Computed values

We ran DFT-HSE06 on a selenium-on-tellurium substitution (next to 3 Ag and 1 Te) in Ag₂Te₂S (P1̄) (1 out of 12) and found that its DOS near EF (about ±0.4 eV) is 0.343 states/eV per atom. We ran mBEEF on SrPd4Al8 (C2/m) and found that its DOS near EF (about ±0.4 eV) is 0.274 states/eV per atom.